Simulation summary

Compound & Space group & System & Functional & Remark & Result \\
\hline
Hg1 Mg3 Se1 Te3 & P3m1 & - & PET-OMat-S (machine-learned potential) & - & elastic constant C44 11.74 GPa; Poisson's ratio (Hill average) 0.337; longitudinal speed of sound in a polycrystal 3.397 km/s; transverse speed of sound in a polycrystal 1.684 km/s; elastic Debye temperature 175.3 K \\
Na1 P2 Rb1 Zn2 & P-3m1 & - & DFT (PBEsol) & doubtful & mean electronic relative permittivity 8.817; long-wavelength refractive index (mean over directions) 2.969 \\
Cd5 S1 Se5 Zn1 & R3 & biaxially strained by -0.5% in the (0001) plane & PET-OMAD-S (machine-learned potential) & - & volume 26 Å³ per atom \\
chalcopyrite CuTlTe2 & - & - & DFT-LDA & - & lowest optical phonon at the zone centre (negative if imaginary) 38.38 cm⁻¹ \\
Ba1 F6 Ni1 Zn1 & P312 & - & DFT (r2SCAN) & - & energy of formation -3.0 eV per atom \\
Cd1 Te5 Zn4 & R3m & - & DFT (r2SCAN) & - & mean electron mass 0.11 electron masses \\
Li2 O4 P1 Tl1 & I-42m & uniaxial strain ∥ [100]: -1.5% & hybrid DFT (HSE06) & - & calculated smallest direct gap 4.484 eV; energy relative to the unstrained cell 0.217 meV/atom; uniaxial stress, positive in tension -0.395 GPa \\
Bi2 Cs2 Sr1 Zn1 & P-4m2 & - & hybrid DFT (HSE06) & - & calculated smallest direct gap 0.661 eV; hole mass (harmonic mean over directions) 0.522 m_e \\
O4 Pd1 Te1 & C2/c & - & PET-OMAD-S (machine-learned potential) & - & lowest optical phonon at the zone centre (negative if imaginary) 98.96 cm⁻¹ \\
Ge1 Ti3 & Pm-3m & - & r2SCAN+SOC & - & energy of formation -0.4 eV per atom \\
Ga3 Mg2 Si1 Y6 & I4mm & biaxially strained by -2.4% in the (001) plane & HISS & - & calculated band gap 0.0 eV \\
TaMnIrNi & Pmmm & on the lattice of VMnIrNi & PBEsol+SOC & - & density of states within about 0.2 eV of the Fermi level 0.868 states/eV per atom; largest spin moment on one atom 1.970 μB; largest orbital moment on one atom, in size 0.026 μB \\